Q: What does r2SCAN ΔSCF on r2SCAN+rVV10 geometries give for an N atom (in H5N2Si; bonded to 2 H and N) of the adsorbed product of the step N-SiH2Cl* + N2H4 → N-SiH2(NHNH2)* + HCl (earlier: SiH2Cl2 binds at N-H and loses Cl as HCl) on β-Si3N4(0001) with 6.0 NH2 and 6.0 NH per nm² (coverage 0.67 per nm²) (remark: not checked against measurements; the product may have lower forms)?
A: The N 1s core-level shift with respect to N bound to 2 H and another N in gaseous N2H4 is -1.79 eV, the ΔBE_initial-state(N 1s) vs. N bonded to 2 H and N in N2H4(g) is -0.26 eV and the ΔBE_final-state(N 1s) vs. N bonded to 2 H and N in N2H4(g) is -1.53 eV.

Q: What does PBEsol ΔSCF on r2SCAN geometries give for Ca on Al's site next to interstitial H in wurtzite AlN (space group P63mc) (charge 0, atom: N with 1 H at 1.02 Å, 3 Al at 1.93 to 1.94 Å and 1 Ca at 2.23 Å, 1.0 Å from the defect) (remark: such values missed their lab check)?
A: The ΔBE(N 1s) vs. defect-free bulk is 1.19 eV.

Q: What does r2SCAN ΔSCF on HSE06 geometries give for an N atom (bonded to 4 Si at 1.73 to 1.97 Å; 3.0 Å from the defect's centre; 4.1 Å into the amorphous Si3N4 from the interface at the N face (000-1) of Al0.25Ga0.75N) at interstitial H (charge -1; 5.4 Å into the amorphous Si3N4 from the interface at the N face (000-1) of Al0.25Ga0.75N) in a stack of Al0.25Ga0.75N with Si3N4 films on its polar faces (remark: atoms' shifts narrowly missed their lab check; one small model of the interface; includes a wider rearrangement of the stack)?
A: The N 1s binding energy shift with respect to the same atom without the defect is 1.21 eV.

Task: estimate the HSE06 ΔSCF on r2SCAN geometries result for Ca on Ga's site next to a vacancy of N in wurtzite GaN (space group P63mc) (charge 0, atom: N with 3 Ga at 1.89 to 1.90 Å and 1 Ca at 2.22 Å, 2.2 Å from the defect) (remark: such values missed their lab check).
Answer: ΔBE(N 1s) vs. defect-free bulk -0.93 eV

Q: What does RPBE ΔSCF on r2SCAN+rVV10 geometries give for an N atom (bonded to 2 C and Si, and to Cu of the surface) of intact adsorbed SiH3(NEt2) on adsorbate-free Cu(111) (coverage = 1.14/nm2) (remark: not checked against measurements)?
A: The core-level N 1s binding-energy shift (relative to N bonded to 2 C and Si in gaseous SiH3(NEt2), after adding the adsorbate-free surface's work function) is -0.55 eV.

Task: estimate the r2SCAN ΔSCF on r2SCAN+rVV10 geometries result for an N atom (in C2H6NSb; bonded to 2 C and Sb) of the adsorbed product of the step O-H* + O-Sb(NMe2)2* → (O)2Sb(NMe2)* + HNMe2 (earlier: Sb(NMe2)3 binds at O-H and loses NMe2 as HNMe2) on amorphous SiO2 with 4.1 OH per nm² (coverage 0.69 per nm²) (remark: not checked against measurements; one small patch, and a learned potential made the glass; the surface is metastable, as it has a lower form; the product may have lower forms; less sure, as electrons probably drifted into a level that the hole pulls down).
Answer: core-level N 1s binding-energy shift (relative to N bonded to 2 C and Sb in gaseous Sb(NMe2)3) 0.55 eV and final-state (screening) part of the N 1s shift (relative to N bonded to 2 C and Sb in gaseous Sb(NMe2)3) -0.44 eV

Q: What does r2SCAN ΔSCF give for the Al–N complex (Al(B)–N(B)) in h-boron nitride (space group #194) (at the measured lattice, charge 0, atom: N with 2 B at 1.40 to 1.41 Å and 1 Al at 1.75 Å, 1.7 Å from the defect) (remark: such values missed their lab check)?
A: The ΔBE(N 1s) vs. defect-free bulk is -1.28 eV, the initial-state N 1s binding-energy shift with respect to the pristine crystal is -1.26 eV and the final-state relaxation contribution to the N 1s BE shift from the perfect-lattice value is -0.02 eV.

Task: estimate the RPBE ΔSCF on r2SCAN+rVV10 geometries result for an N atom (bonded to 2 H and N, and to Ta of the surface; one of 2 alike) of intact adsorbed N2H4 on distorted form of the adsorbate-free c-TaN(100) surface (coverage = 0.65/nm2) (remark: not checked against measurements; the thin slab distorts; the surface is metastable, as it has a lower form; the slab is probably too thin, so it may be 0.4 eV off).
Answer: N 1s binding energy shift with respect to N bound to 2 H and another N in gaseous N2H4 (adsorbate-free surface's work function added) -1.05 eV